Calculated properties

* LiSePS [Pm, monoclinic]: vdW-DF2 softest optical mode frequency at q = 0 (negative if unstable) 101.3 cm⁻¹
* Ba2HgO2Br2 [C2/m, monoclinic], uniaxial strain ε = -1.2% along [001]: GGA-PBEsol softest optical mode frequency at q = 0 (negative if unstable) 62.35 cm⁻¹, average electronic part of the relative permittivity 4.044, mean long-wavelength refractive index 2.011
* Ra2MgCaSe4 [P2/m]: r²SCAN softest optical mode frequency at q = 0 (negative if unstable) 42.54 cm⁻¹, average electronic part of the relative permittivity 5.312, mean long-wavelength refractive index 2.305
* In3GaAs4 [P-4m2, tetragonal], under biaxial strain of -0.75% in the (110) plane: GGA-PBEsol softest optical mode frequency at q = 0 (negative if unstable) 44.16 cm⁻¹
* HgPb3Se3Te [R3m, rhombohedral], at 8 gigapascals: GFN1-xTB (tight binding) softest optical mode frequency at q = 0 (negative if unstable) 28.72 cm⁻¹
* RbKNaP [P63mc, hexagonal]: PET-OMat-S (machine-learned potential) softest optical mode frequency at q = 0 (negative if unstable) 51.69 cm⁻¹
* ferroelectric orthorhombic hafnium(IV) oxide: GGA-PBEsol softest optical mode frequency at q = 0 (negative if unstable) 123.2 cm⁻¹, orientation-averaged phonon thermal conductivity at 300 K 11.84 W/(m·K), directionally averaged lattice thermal conductivity at 300 K without isotope scattering 11.87 W/(m·K); vs experiment: HfO2 (phase not stated): thermal conductivity 1.7 W/(m K)
* CdZn3S4 [Amm2, orthorhombic]: GGA-PBEsol softest optical mode frequency at q = 0 (negative if unstable) 25.59 cm⁻¹, orientation-averaged phonon thermal conductivity at 300 K 6.196 W/(m·K), directionally averaged lattice thermal conductivity at 300 K without isotope scattering 6.348 W/(m·K)
* CaF2-type chromium(IV) oxide: GAM softest optical mode frequency at q = 0 (negative if unstable) 319.9 cm⁻¹
* Na2Cu2HfTe4 [C2/m, monoclinic]: r²SCAN softest optical mode frequency at q = 0 (negative if unstable) 27.33 cm⁻¹
* SrAl2GaGe [Imm2, orthorhombic]: PET-MAD-S 1.6 (machine-learned potential) softest optical mode frequency at q = 0 (negative if unstable) 46.10 cm⁻¹
* InGa2Al3As6 [P3m1, trigonal]: HSE softest optical mode frequency at q = 0 (negative if unstable) 36.23 cm⁻¹
* Be2Cd2HgTe5 [R3m]: r²SCAN softest optical mode frequency at q = 0 (negative if unstable) 16.59 cm⁻¹
* Zn4SSeTe2 [P3m1, trigonal]: GGA-PBEsol softest optical mode frequency at q = 0 (negative if unstable) 34.66 cm⁻¹
* SnPbSi [Imm2, orthorhombic], fixed SnGeSi cell: SevenNet-l3i5 (machine-learned potential) softest optical mode frequency at q = 0 (negative if unstable) -46.00 cm⁻¹
* tungsten triselenide [Pm-3m, cubic]: GFN1-xTB (tight binding) softest optical mode frequency at q = 0 (negative if unstable) 40.82 cm⁻¹
* AgCuCdSnSeS3 [P1]: PET-MAD-S 1.6 (machine-learned potential) softest optical mode frequency at q = 0 (negative if unstable) 37.52 cm⁻¹
* AgYZn4 [P6/mmm, hexagonal]: GGA-PBEsol softest optical mode frequency at q = 0 (negative if unstable) 72.78 cm⁻¹, basal-plane resistivity due to electron-phonon scattering at 300 K 18.89 μΩ cm, c-axis electron-phonon resistivity at 300 K 26.65 μΩ cm, total EPC strength λ 0.526, mean free path le of conduction electrons at 300 K 6.273 nm
* In3Al2AsSb4 [R3m, rhombohedral]: SevenNet-l3i5 (machine-learned potential) softest optical mode frequency at q = 0 (negative if unstable) 23.20 cm⁻¹
* RaCd2Sb2 [P-3m1, trigonal], fixed RaCd2As2 cell: r²SCAN softest optical mode frequency at q = 0 (negative if unstable) 47.08 cm⁻¹
* titanium(II) selenide [P63/mmc, hexagonal], uniaxial strain ε = +1% along [0001]: r²SCAN softest optical mode frequency at q = 0 (negative if unstable) 168.5 cm⁻¹
* SrCuAsF [P4/nmm], +2.25% shear strain between [100] and [001]: GGA-PBEsol softest optical mode frequency at q = 0 (negative if unstable) 57.32 cm⁻¹
* CsGeSb [P3m1, trigonal]: GGA-PBEsol softest optical mode frequency at q = 0 (negative if unstable) 61.03 cm⁻¹
* CdZnSi2SbP3 [P1, triclinic]: MACE-MPA-0 (machine-learned potential) softest optical mode frequency at q = 0 (negative if unstable) 65.35 cm⁻¹
* Si3Ge2Sn [I-4m2, tetragonal]: PET-OMat-S (machine-learned potential) softest optical mode frequency at q = 0 (negative if unstable) 64.64 cm⁻¹
* L12 FePd3 [Pm-3m], +4.5% biaxial strain in the (110) plane: MEAM (force field) softest optical mode frequency at q = 0 (negative if unstable) 92.86 cm⁻¹
* Nb2VMn3 [P4/mmm, tetragonal], under biaxial strain of +1% in the (110) plane: GGA-PBEsol softest optical mode frequency at q = 0 (negative if unstable) 96.93 cm⁻¹
* KPt2Se3 [R-3m]: GGA-PBEsol softest optical mode frequency at q = 0 (negative if unstable) 51.10 cm⁻¹, orientation-averaged phonon thermal conductivity at 300 K 2.503 W/(m·K), in-plane (⊥ c) lattice thermal conductivity at 300 K 3.486 W/(m·K), c-axis phonon thermal conductivity κph at T = 300 K 0.535 W/(m·K), directionally averaged lattice thermal conductivity at 300 K without isotope scattering 2.562 W/(m·K)
* InAl3P3N [P3m1, trigonal]: GGA-PBEsol softest optical mode frequency at q = 0 (negative if unstable) 56.32 cm⁻¹
* CsAgHfF6 [P312, trigonal]: GGA-PBEsol softest optical mode frequency at q = 0 (negative if unstable) 28.44 cm⁻¹, average electronic part of the relative permittivity 2.125, mean long-wavelength refractive index 1.458, signed birefringence (nε − nω) -0.059
* Al2ZnGeO6 [R3, rhombohedral]: GGA-PBEsol softest optical mode frequency at q = 0 (negative if unstable) 131.0 cm⁻¹
* Be2SnSiAs4 [I-4, tetragonal], under biaxial strain of +0.8% in the (110) plane: HSE softest optical mode frequency at q = 0 (negative if unstable) 101.8 cm⁻¹